DFT results

EAM (force field) run on Cu3Ag2Al4 (Imm2, orthorhombic) finished: bulk modulus B = 119 GPa
WC run on Ca2Mg3Pd (R-3m, rhombohedral) finished: bulk modulus B = 43 GPa